First-principles data

RbSr2Nb3O10 (P4/mmm) was studied in r2SCAN, where its CBM effective mass equals 0.45 m0.

SnCeK2Se4 (P2/m) was studied in r2SCAN+rVV10, where its CBM effective mass equals 41.00 m0.

vanadium(III) oxyfluoride (VOF) (P21) was studied in r2SCAN+U, where its CBM effective mass equals 5.10 m0.

Within r2SCAN+rVV10, Tl3SmSb2Se6 (C2/m) is found to have a CBM effective mass of 0.21 m0.

potassium orthogermanate (K4GeO4) (P-1) was studied in r2SCAN, where its CBM effective mass equals 0.47 m0.

MgCa2P2 (Cmc21) was studied in r2SCAN, where its CBM effective mass equals 0.41 m0.

C5H4AgF3N2O3S (C2/c) was studied in r2SCAN+rVV10, where its CBM effective mass equals 7.60 m0.

PuBa2O5 (C2/c) was studied in r2SCAN, where its CBM effective mass equals 8.20 m0.

potassium cyanate (KOCN) (Ima2) was studied in r2SCAN, where its CBM effective mass equals 0.61 m0.

Sr3Sc2Ge3O12 (Ia-3d) was studied in r2SCAN, where its CBM effective mass equals 0.49 m0.

IrNiLiF6 (P42nm) was studied in r2SCAN+U, where its CBM effective mass equals 13.00 m0.

Within r2SCAN+rVV10, In2Zn3S6 (P3m1) is found to have a CBM effective mass of 0.20 m0.

YCa2SbO6 (R-3) was studied in r2SCAN, where its CBM effective mass equals 0.47 m0.

BiBaNa (P-62m) was studied in r2SCAN+rVV10, where its CBM effective mass equals 0.13 m0.

MoWErNaO8 (I-4) was studied in r2SCAN, where its CBM effective mass equals 2.70 m0.

Ag2CaSiF8 (P2/m) was studied in r2SCAN, where its CBM effective mass equals 0.65 m0.